Simulation summary

compound & space group & method & remark & total magnetic moment per atom [μB per atom] \\
\hline
cubic Ti4Ru7As6 & Im-3m & DFT (r2SCAN) & the magnetic order is undecided & 0.0 \\